{"compound": "In3GaAl2P2As4", "space_group": "P1", "method": "optB88-vdW", "remark": "doubtful: it includes the strain energy of another functional's geometry", "energy of mixing from Ga2AlPAs2 and In2AlPAs2 in the Cm structure [meV/atom]": 3.964}
{"compound": "InGaAlPAs2", "space_group": "Cm", "method": "hybrid DFT (HSE06)", "remark": "doubtful: it includes the strain energy of another functional's geometry", "energy of mixing from Ga2AlPAs2 and In2AlPAs2 in the Cm structure [meV/atom]": 2.520}